compound & space group & system & theory & remark & result \\
\hline
BaSiP$_{2}$O$_{8}$ & C2/m, monoclinic & -2% [010] uniaxial strain & HSE06+BSE & - & refractive index n at 589 nm with electron-hole interaction 1.727 \\
Ru4NiPdAl4 & Amm2 & -1% uniaxial strain along [001] & MACE-MPA-0 (machine-learned potential) & - & volume per atom 13.5 Å³/atom \\
ZrSn2GeO8 & I-4 & - & SG4 & without LO-TO splitting & maximum zone-center phonon frequency (no LO-TO splitting) 725 cm⁻¹ \\
PtAl$_{2}$BaSi & I4mm, tetragonal & - & PET-OMAD-S (machine-learned potential) & without LO-TO splitting & maximum zone-center phonon frequency (no LO-TO splitting) 302 cm⁻¹ \\
Cu$_{2}$Ag$_{3}$Zr$_{3}$ & P$\bar{6}$2m, hexagonal & - & DFT-HSE06 & - & enthalpy of formation 0.00 eV/atom \\
hcp Au & P6$_{3}$/mmc, hexagonal & - & DFT-r2SCAN & doubtful & E − E$_{fcc}$ 2.50 meV atom⁻¹ \\
TaNiGe & P63mc & - & DFT-r2SCAN & - & phonon resistivity ρ$_{ph}$ perpendicular to c at T = 300 K 134.2 μΩ-cm; ρ$_{ph}$(300 K) along c 14.43 μΩ-cm; electron-phonon mass enhancement parameter λ 0.273; electronic mean free path at T = 300 K 6.574 nm \\
ReW$_{2}$ & Cmmm, orthorhombic & - & DFT-PBEsol & - & electronic density of states near the Fermi level (within about 0.2 eV) 0.716 states/eV per atom; Hill shear modulus 153.7 GPa; Young's modulus (Voigt–Reuss–Hill average) 401.5 GPa; VRH Poisson's ratio 0.306; isotropic aggregate V$_{P}$ 5.242 km/s; polycrystalline transverse sound velocity 2.772 km/s \\